Formula, Case, Method, Remark, Electron Schottky barrier shift (positive if the effective work function rises) [eV]
interstitial N in a TiN(001)/m-HfO2(010)/TiN(001) stack with an excess of 7.5 O per nm², "defect density = 9.4×10¹³ cm⁻², located in the electrode's outer plane at interface 1", DFT (r2SCAN), one site in one model; only its sign was checked against measurements, 0.07